DFT results

Calculations on TaSn3S5Te3 in P3m1 with r2SCAN+D3(BJ) yield a formation energy per atom of -0.32 eV atom⁻¹. With HSE06, we obtain for Bi6 In2 N1 in Fm-3m (remark: doubtful: it includes the strain energy of another functional's geometry) a formation energy per atom of 0.45 eV atom⁻¹. Calculations on Al1 Ba1 Cu1 S3 in Cmcm with WC yield a formation energy per atom of -1.22 eV atom⁻¹. With PBEsol, we obtain for Ge2 Sc6 Sn1 Zn6 in C2/m a formation energy per atom of -0.49 eV atom⁻¹. With rVV10, we obtain for Cd3 Se2 Sn2 Te3 in C2/m (remark: doubtful: it includes the strain energy of another functional's geometry) a formation energy per atom of -0.31 eV atom⁻¹. With r2SCAN, we obtain for BaSrPbRuO6 in F-43m (remark: not the ground state) a formation energy per atom of -1.93 eV atom⁻¹. Calculations on Hg2 Mn2 Se1 Te3 in Cm with MACE-MPA-0 (machine-learned potential) yield a formation energy per atom of -0.20 eV atom⁻¹. With PBEsol, we obtain for Ni5 Rh4 Ru1 in P3m1 a formation energy per atom of 0.10 eV atom⁻¹.